First-principles data

Q: What does DFT-PBEsol give for tetragonal InSc [P4/mmm]?
A: The average volume per atom is 22 Å3/atom.

Q: What does SevenNet-0 (machine-learned potential) give for rhombohedral CsCu2BiCl6 [R-3] ([0001] axis strained uniaxially by -2%)?
A: The strain energy per atom is 0.216 meV atom⁻¹ and the σ_uniaxial (tensile > 0) is -0.092 GPa.

Q: What does HISS give for Ag2Zn2In2TeSe5 [P1]?
A: The theoretical E_gap is 1.4 eV.

Q: What does DFT (r2SCAN) give for tetragonal PtCu2Al [I-4m2]?
A: The theoretical E_gap is 0.0 eV.

Task: estimate the DFT-PBEsol result for SrTaNO2 [P4mm].
Answer: average volume per atom 13 Å3/atom

Q: What does DFT (r2SCAN) give for GaAl2BN4 [I-4] (-3% biaxial strain in the (001) plane)?
A: The theoretical minimum direct band gap is 3.888 eV.

Q: What does hybrid DFT (HSE06) give for Sr4ZnIn [P4/mmm]?
A: The mean density of states in a window of roughly ±0.2 eV centred on E_F is 0.692 states/eV per atom.

Task: estimate the vdW-DF-C09 result for trigonal LiRuF6 [P312].
Answer: average volume per atom 12 Å3/atom

Task: estimate the PET-OMat-S (machine-learned potential) result for rhombohedral ordered In0.75Al0.25Sb0.5As0.5 [R3m].
Answer: VRH shear modulus G 21.08 GPa, Hill-averaged Young's modulus 54.47 GPa, elastic stiffness constant C11 72.91 GPa, elastic stiffness constant C12 29.45 GPa, elastic stiffness constant C13 25.90 GPa and elastic stiffness constant C33 85.28 GPa

Q: What does SevenNet-0+D3(BJ) (machine-learned potential) give for La2AlInO6 [R-3]?
A: The average volume per atom is 13 Å3/atom.

Task: estimate the SOGGA result for hexagonal ordered In0.25Al0.75Se [P63mc] (at p = 3 GPa).
Answer: theoretical minimum direct band gap 1.495 eV

Task: estimate the vdW-DF-cx result for hexagonal Ti3IrRhIn3 [P-6].
Answer: average volume per atom 17 Å3/atom

Q: What does DFT (LDA) give for tetragonal NbMo3 [P4/mmm]?
A: The E_f is -0.1 eV/atom.

Task: estimate the DD-r2SCANH result for tetragonal LiSrP [P4/nmm].
Answer: theoretical minimum direct band gap 1.708 eV

Task: estimate the OFR2 result for Zr3Ag2PdAl3 [P-62m] (on the lattice of Zr3Rh2PdAl3).
Answer: theoretical E_gap 0.0 eV

Task: estimate the hybrid DFT (HSE06) result for orthorhombic V4NiPd [Cmmm] (under biaxial strain of +3% in the (001) plane, other dimensions fixed).
Answer: lowest optical phonon frequency at Γ (imaginary shown as negative) 65.55 cm-1

Task: estimate the r2SCAN+D3(BJ) result for monoclinic ordered Hf0.5Ti0.5Se2 [P2/m] (under biaxial strain of +2% in the (100) plane, other dimensions fixed).
Answer: strain energy per atom 8.398 meV atom⁻¹ and direction-averaged in-plane stress σ_ip (positive for tension) 2.782 GPa

Q: What does PET-OMAD-S (machine-learned potential) give for PdInAgCu [P4mm]?
A: The average volume per atom is 16 Å3/atom.

Task: estimate the SCAN0 result for monoclinic Ba2CuNiO4 [C2/m] (under biaxial strain of -3% in the (001) plane, other dimensions fixed).
Answer: largest local magnetic moment (spin contribution) 0.674 Bohr magnetons

Q: What does DFT (r2SCAN) give for orthorhombic AgSbS [Pmn21] (remark: without LO-TO splitting)?
A: The maximum zone-center phonon frequency (no LO-TO splitting) is 325 cm-1.

Task: estimate the mBEEF result for tetragonal RuPt2RhAl2 [P-4m2].
Answer: mean density of states in a window of roughly ±0.2 eV centred on E_F 1.006 states/eV per atom

Q: What does MACE-MPA-0+D3(BJ) (machine-learned potential) give for ZrSn2S4Se2 [P3m1] (-3% uniaxial strain along [11-20])?
A: The lowest optical phonon frequency at Γ (imaginary shown as negative) is 22.90 cm-1.

Task: estimate the DFT-PBEsol result for monoclinic Rb2SnZn2Te4 [C2/m] (remark: doubtful).
Answer: electron band mass 0.40 m₀

Task: estimate the HSEsol result for LiTiZnGa [Pmmm].
Answer: average volume per atom 15 Å3/atom